CsAu5Te3 (P21/m) was studied in HSE06 hybrid DFT, where its calculated lowest direct bandgap equals 1.25 eV. FeTi(BO3)2 (P-3) was studied in r²SCAN+U, where its atomic volume equals 11.1 Å³/atom. BaBi2O2F4 (I4/mmm) was studied in r2SCAN meta-GGA, where its formation energy per atom equals -2.65 eV per atom. HfMoO4(TeO3) (P-1) was studied in r²SCAN+D4, where its calculated density equals 5.25 g/cm^3 and its decomposition energy (negative if stable) equals 24 meV per atom.